DFT results

We ran r²SCAN+rVV10 on sodium bismuth tungstate (No. 2) and found that its volume is 13.1 Å^3/atom.